DFT results

We ran rev-vdW-DF2 on LaPd4Sn2 (space group P42/mnm) (remark: doubtful: it includes the strain energy of another functional's geometry) and found that its ΔHf is -0.56 eV per atom.

We ran GGA-PBEsol on the (100) As2CaCu2 surface (space group P4/nmm) (d_slab = 4.1 Å) and found that its work function Φ is 4.12 eV.

When Ag replacing Ta in TiAl3-type Pd3Ta (on 1 of 9 sublattice sites) is calculated with r²SCAN, the a is 3.912 angstrom, the lattice parameter c is 7.960 angstrom, the mean dopant–neighbour distance over the 12 closest atoms is 2.830 angstrom and the per-atom volume change ΔV/V0 is 0.321 %.

When AsPd2Se (space group P21/c) is calculated with MACE-MPA-0 (machine-learned potential), the frequency of the lowest Γ-point optical mode (negative values denote imaginary frequencies) is 52.95 cm^-1.